compound	case	functional	remark	result
Y impurity at the Σ9 (221)[1$\bar{1}$0] symmetric tilt grain boundary in face-centered cubic Cu	0.77 nm² per solute atom	PBEsol	the same calculation in r2SCAN missed its lab check	E$_{seg}$ at the most favorable segregation site, relative to a substitutional site in bulk Cu (negative if bound) -1.29 eV
bare RuO2(110)	ordered monolayer of the thiol C18H38S (R-SH → RS* + H*, R = octadecyl, H* on a surface anion), 3.4 molecules per nm², 2 per cell	optB88-vdW on rev-vdW-DF2 geometries	not checked against measurements; r2SCAN+rVV10's magnetism here may be an artefact; noisy by about 0.05 eV	bare-surface work function Φ$_{0}$ 5.76 eV
the reaction Ni(PF3)4* → Ni(PF3)3* + PF3* on Al/Ni-terminated NiAl(110) precovered with 1.8 PF3 per nm²	1.64 nm² cell	harmonic transition-state theory on RPBE//rev-vdW-DF2	may be too fast, as any rise to the separated fragments isn't counted; the reactant is unbound in this method, so this means little	decadic logarithm of the forward rate coefficient in s⁻¹ at 200 °C 1.4; decadic logarithm of the forward rate coefficient in s⁻¹ at 300 °C 3.6; decadic logarithm of the forward rate coefficient in s⁻¹ at 400 °C 5.2
CO2 adsorbed on bare hexagonal La2O3(0001)	coverage 0.83 per nm², intact	r2SCAN+rVV10	a bond of the surface opens	binding energy to the surface (negative if bound) -1.43 eV